Calculated properties

| Crystal | Space group | Case | Method | Result |
|---|---|---|---|---|
| Ge4SSeTe2 | Pmm2 | - | hybrid DFT (HSE06) | calculated VBM–CBM gap 0.57 eV |
| TiRuGe | P4/nmm | (001) surface, 18.2 Å film | DFT-PBEsol | average nearest-neighbor distance 2.581 Å; film thickness measured between the outermost atomic centers 15.49 Å; minimum atomic pair distance r_min 2.549 Å |
| In2TeSe | P3m1 | - | r2SCAN+D3(BJ) | heat of formation -0.54 eV per atom |
| GeSi2 | P3m1 | neutral missing Ge atom (v_Ge) (next to 4 Ge), Ge-rich limit, 48-atom supercell | PET-MAD-S 1.6 (machine-learned potential) | formation enthalpy 2.69 eV |